Calculated properties

compound, space group, system, expt., theory, remark, result
S3SeSnTi, #156, under biaxial strain of -1.5% in the (0001) plane, -, PET-OMat-S+D3(BJ) (machine-learned potential), -, atomic volume 20.8 Å³ per atom
Te2W, -, "two-dimensional crystal, -1.5% uniaxial strain along the shortest lattice vector", -, SCAN, -, m_h* (harmonic average over directions) 0.384 m₀; ΔE vs. the undeformed cell 2.523 meV atom⁻¹; uniaxial membrane stress (negative in compression) -1.534 N/m
ScB2N3, R-3c, -, -, rev-vdW-DF2, -, lowest zone-centre optic mode frequency (negative when imaginary) -205.4 cm^-1
Hg3MgO4, #38, -, -, DFT (PBEsol), -, theoretical electronic band gap 0.00 eV
BaO2Sr, #123, -, -, DFT (PBEsol), -, lowest zone-centre optic mode frequency (negative when imaginary) -83.64 cm^-1; direction-averaged optical dielectric constant 4.150
MgO8Sc4Zn, #216, [001] axis strained uniaxially by -2.4%, -, r2SCAN meta-GGA, -, atomic volume 11.9 Å³ per atom
GaSb, #59, -, -, DFT (PBE), -, electronic DOS in a window of about ±0.4 eV centered on the Fermi energy 0.487 states/eV per atom
wurtzite CdSe, P63mc, +0.8% biaxial strain in the (0001) plane, unstrained CdSe (P63mc): band gap = 1.74 eV (300 K), GLLB-SC, -, theoretical electronic band gap 1.52 eV
AsGa2In2P3, #25, [100] axis strained uniaxially by +1%, -, DFT (PBEsol), -, maximum distance from Ga to its first-shell neighbors 2.467 Å; mean transverse strain ε_trans -0.253 %
BaZrInSi2, Cmmm, -, -, DFT (PBE), -, atomic volume 24.8 Å³ per atom
GaIn2O6Sc, #146, -, -, DFT (PBE), -, atomic volume 12.1 Å³ per atom
InGa3Al2N6, Cm, +1% uniaxial strain along [010], -, DFT (PBE), -, electron band mass 0.18 m₀
Pd4Au3Ag2In3, P-3m1, at 9 GPa, -, SCAN, -, electronic DOS in a window of about ±0.4 eV centered on the Fermi energy 0.309 states/eV per atom
Br2ClCsPb, #123, under biaxial strain of +2% in the (110) plane, -, DFT-LDA, -, ΔE vs. the undeformed cell 3.420 meV atom⁻¹; mean in-plane normal stress in the tension-positive convention 0.718 GPa
K2NaAlF6, Fm-3m, -2% biaxial strain in the (111) plane, "unstrained K2NaAlF6 (elpasolite, Fm-3m): refractive index = 1.376 (at 589 nm)", DFT (PBEsol), -, lowest zone-centre optic mode frequency (negative when imaginary) 32.79 cm^-1; direction-averaged optical dielectric constant 2.040; long-wavelength index of refraction (isotropic average) 1.428; birefringence Δn (n_e − n_o) 0.000
MoSeTe, #186, -, -, PBE+D3(BJ), -, atomic volume 21.8 Å³ per atom
BeCdSeTe, #156, -, -, HSEsol, -, theoretical lowest direct band-gap energy E_dir 1.986 eV
Y2GaP3, P-6m2, -, -, PET-OMAD-S (machine-learned potential), -, formation energy per atom -0.92 eV/atom
Ni3Ga2Sn2, Cm, +2% uniaxial strain along [100], -, PW91, -, electronic DOS in a window of about ±0.2 eV centered on the Fermi energy 0.477 states/eV per atom
CdZnGa4O8, F-43m, -3.6% biaxial strain in the (110) plane, -, GFN1-xTB (tight binding), -, ΔE vs. the undeformed cell 13.93 meV atom⁻¹; mean in-plane normal stress in the tension-positive convention -5.287 GPa
AuCu4Al5, Cm, -, -, EAM (force field), doubtful: it relaxed to a cell whose proportions differ from the given one's by over 8%, atomic volume 15.9 Å³ per atom
Re2S3Se3W, -, "two-dimensional crystal, biaxial strain ε_∥ = +2%", -, HSE06@PBE, doubtful, E_vac − E_VBM 4.95 eV
CdTe2Zn, #8, under biaxial strain of -3% in the (001) plane, -, r2SCAN meta-GGA, -, maximum distance from Cd to its first-shell neighbors 2.829 Å; lattice strain perpendicular to the (001) planes 2.918 %
Si8Ge3C3Sn2, P3m1, +2% uniaxial strain along [0001], -, DFT (PBE), -, atomic volume 19.0 Å³ per atom